Simulation summary

formation of WCl4 and SiH3Cl from WCl5 and SiH3 via gas-phase abstraction by ωB97X-D3(BJ) → Hirshfeld atomic charge of tungsten in product 1 0.48 e, length of the newly formed Si–Cl bond in the second product 2.05 angstrom, Mayer bond order of the new Si-Cl bond in the second product 1.13, Hirshfeld charge on Si in the second product 0.34 e